Calculated properties

When a surface Ru atom (bonded to 9 Ru, and to F and Mo of the adsorbate; level with the adsorbate-free surface's top heavy atom) beside intact adsorbed MoF6 on bare (0001)-oriented ruthenium surface (coverage = 0.99/nm2) is calculated with r²SCAN+rVV10 (remark: at best metastable, as a reacted form is lower), the minimum Ru–Ru bond length is 2.54 Å, the longest Ru–Ru bond is 2.92 Å, the substrate–adsorbate bond distance d(Ru–F) is 2.12 Å and the substrate–adsorbate bond distance d(Ru–Mo) is 2.47 Å.